DFT (PBEsol) gives LuAl2GaO6 (space group R3) (remark: doubtful) an average distance from the Lu site to its 6 nearest neighbors of 2.217 angstrom.